With r2SCAN+U+rVV10, we obtain for C2H14F2Fe2N2O10S2 in P-1 a volume of 8.8 Å³/atom.
With r2SCAN, we obtain for Mg3Au4Ge in #166 a volume of 17.6 Å³/atom.
With r2SCAN, we obtain for MgNi4Al3 in #123 a volume of 12.3 Å³/atom.
Calculations on Fr2MgF4 in #139 with r2SCAN yield a volume of 19.5 Å³/atom.